Crystal	System	Method	Remark	Result
O vacancy near the interface of amorphous SiO2 on monolayer MoS2	z = 5.1 Å into a-SiO2 (z = 0 at interface 1), bonding neighbors: 2 Si	HSE06+D3(BJ)	one site in one model	net spin moment of the cell at charge +2 0.00 μ_B; d_min(Si–Si) across the vacancy, q = +2 3.20 Å
interstitial O in the GeO2/Ge(001) interface region	3.8 Å into the Ge from interface 1, bonded to 2 Ge at charge 0	HSE06	one site in one model	net spin moment of the cell at charge 0 0.00 μ_B; O–Ge bond length, the shortest bond of the O atom, in charge state 0 1.768 Å; intrinsic atomic orbital charge, O atom, q = 0 -0.83 e
C replacing O, plus added H, near the interface of an amorphous HfO2 layer on amorphous InGaZnO4	6.7 Å into the a-InGaZnO4 from interface 1	HSE06	one site in one model	net spin moment of the cell at charge 0 1 μ_B; Hirshfeld spin population of the most spin-polarized atom, C, charge state 0 0.54 μ_B
O vacancy close to the Si(001)/HfSiO4 interface	2.7 Å inside amorphous HfSiO4 from interface 1 between HfSiO4 and the upper (001) surface of Si, site with 2 Hf + 1 Si coordination	HSE06	one site in one model	net spin moment of the cell at charge 0 0.00 μ_B; d_min(Si-Hf) across the vacancy, q = 0 3.09 Å